Calculated properties

| compound | symmetry | case | functional | remark | result |
|---|---|---|---|---|---|
| 2H-MoS2 | - | Cu-for-Mo substitution (CuMo), 12.5% Cu-doped | DD-PBE0 | doubtful | total magnetic moment per cell 1 μB |
| CrN | I4/mmm | Mn-for-Cr substitution (MnCr), 1-in-16 replacement | r2SCAN+rVV10 | doubtful: the moment doesn't fit the electron count, so bands are partly filled on this k-mesh | total magnetic moment per cell 0.774 μB; maximum local spin moment 3.174 μB |
| CsFeF4 | P4/nmm | Ba-for-Cs substitution (BaCs) (site 2 of 2), 1-in-4 replacement | WC | not the ground state | total magnetic moment per cell 19 μB; maximum local spin moment 4.019 μB |
| ramsdellite TiO2 | Pnma | Y-for-Ti substitution (YTi), 1-in-8 replacement | optPBE-vdW | - | total magnetic moment per cell 0.996 μB; maximum local spin moment 0.586 μB |
| Bi2Si3O9 | P6_3/m | Re-for-Si substitution (ReSi), 1-in-6 replacement | r2SCAN | - | total magnetic moment per cell 1 μB |
| In7GaP8 | Fmm2 | neutral P antisite on the In site (PIn) (site 1 of 3), 32-atom supercell | SOGGA11 | doubtful | total magnetic moment per cell 0.309 μB; maximum local spin moment 0.040 μB |
| tetragonal Mg2CoH5 | - | neutral Mg antisite on the Co site (MgCo), 32-atom supercell | PBEsol | doubtful: the moment doesn't fit the electron count, so bands are partly filled on this k-mesh | total magnetic moment per cell 0.556 μB; maximum local spin moment 0.133 μB |
| In2Ga2SSe3 | P3m1 | Mn-for-In substitution (MnIn) (next to 1 In and 3 S), 1-in-8 replacement | r2SCAN+D3(BJ) | - | total magnetic moment per cell 3.996 μB; maximum local spin moment 4.140 μB |
| Sr3Al2O6 | I4/mmm | P substituting for O (next to 2 Al), 1 in 24 | vdW-DF | - | total magnetic moment per cell 1 μB; maximum local spin moment 0.534 μB |
| UPS | P4/nmm | neutral interstitial O (O_i), 24-atom supercell | HSE12 | - | total magnetic moment per cell 18.41 μB; maximum local spin moment 2.388 μB |
| CaB2SnO6 | R-3 | neutral B vacancy, 40-atom cell | MS0 | - | total magnetic moment per cell 2.999 μB; maximum local spin moment 0.752 μB |
| Ba2SeTe | P4/mmm | neutral vacancy on the Ba sublattice (VBa) (next to 4 Se and 2 Te), 32-atom supercell | HLE17 | - | total magnetic moment per cell 2 μB; maximum local spin moment 0.209 μB |
| gamma-WO3 | - | Ti-for-W substitution (TiW) (site 2 of 2), 1-in-8 replacement | r2SCAN | doubtful | total magnetic moment per cell 2 μB |
| Cd4Zn2Se5Te | Cm | neutral Zn vacancy (next to 3 Se and 1 Te), 36-atom cell | r2SCAN | doubtful: the moment doesn't fit the electron count, so bands are partly filled on this k-mesh | total magnetic moment per cell 1.135 μB; maximum local spin moment 0.337 μB |
| α-NiMoO4 | - | Mg-for-Ni substitution (MgNi) (site 1 of 2), 1-in-4 replacement | LDA | - | total magnetic moment per cell 6 μB; maximum local spin moment 1.450 μB |
| Na2Te3Mo3O16 | C2 | neutral O vacancy (site 3 of 8), 24-atom cell | PBEsol+SOC | - | total magnetic moment per cell 0.004 μB; maximum local spin moment 0.722 μB; largest absolute orbital contribution to an atom's magnetic moment 0.068 μB |
| Ba2V3O9 | P2_1 | W-for-vanadium substitution (W_V) (site 2 of 3), 1-in-6 replacement | r2SCAN | - | total magnetic moment per cell 3 μB; maximum local spin moment 1.226 μB |
| ScZn2BiO6 | R3 | neutral Sc antisite on the Zn site (ScZn) (site 1 of 2), 40-atom supercell | PBEsol | - | total magnetic moment per cell 0.926 μB; maximum local spin moment 0.151 μB |
| CaH2O2 | P-3m1 | neutral vacancy on the H sublattice (VH), 45-atom supercell | r2SCAN+D3(BJ) | - | total magnetic moment per cell 1 μB; maximum local spin moment 0.887 μB |
| 15R-SiC | - | Mg-for-Si substitution (MgSi) (site 4 of 5), 1-in-35 replacement | PBEsol | doubtful: the moment doesn't fit the electron count, so bands are partly filled on this k-mesh | total magnetic moment per cell 1.875 μB; maximum local spin moment 0.206 μB |
| InBiO4 | Cmmm | N-for-O substitution (NO) (next to 2 Bi and 1 In), 1-in-16 replacement | optB86b-vdW | - | total magnetic moment per cell 1 μB; maximum local spin moment 0.627 μB |
| LaAuO3 | P2_1/m | neutral interstitial Cu (Cu_i), 30-atom supercell | LDA | - | total magnetic moment per cell 0.996 μB; maximum local spin moment 0.377 μB |
| Cs4SSe | R-3m | neutral vacancy on the Cs sublattice (VCs) (10-fold site), 24-atom supercell | PBEsol | - | total magnetic moment per cell 1 μB; maximum local spin moment 0.149 μB |
| Mo2SSe2Te | P-6m2 | neutral S vacancy, 36-atom cell | r2SCAN+rVV10 | doubtful: the moment doesn't fit the electron count, so bands are partly filled on this k-mesh | total magnetic moment per cell 2.125 μB; maximum local spin moment 0.490 μB |
| Li3SbNi2O6 | C2/m | neutral vacancy on the Ni sublattice (VNi), 36-atom supercell | r2SCAN+rVV10 | - | total magnetic moment per cell 8 μB; maximum local spin moment 1.638 μB |
| ZnAl2SnN4 | Pm | neutral Sn vacancy, 32-atom cell | DD-RSH-CAM | - | total magnetic moment per cell 4 μB; maximum local spin moment 0.820 μB |
| LiLa2FeO6 | R-3 | Pd substituting for Fe, 1 in 4 | PBEsol | not the ground state | total magnetic moment per cell 10 μB; maximum local spin moment 2.215 μB |
| monoclinic ZnWO4 | - | Re-for-W substitution (ReW), 1-in-4 replacement | r2SCAN | - | total magnetic moment per cell 1 μB |
| RaSr2F6 | I4/mmm | neutral vacancy on the Ra sublattice (VRa), 36-atom supercell | PBEsol | - | total magnetic moment per cell 2 μB; maximum local spin moment 0.160 μB |
| orthorhombic BeSiN2 | Pna21 | Mg substituting for Si, 1 in 16 | r2SCAN | - | total magnetic moment per cell 2 μB; maximum local spin moment 0.413 μB |
| YInSe2 | R-3m | Hf-for-Y substitution (HfY), 1-in-7 replacement | TASK | - | total magnetic moment per cell 1 μB; maximum local spin moment 0.487 μB |
| NaBiHf2O6 | C2/m | neutral Na antisite on the Hf site (NaHf), 30-atom supercell | PBEsol | doubtful | total magnetic moment per cell 0.333 μB; maximum local spin moment 0.043 μB |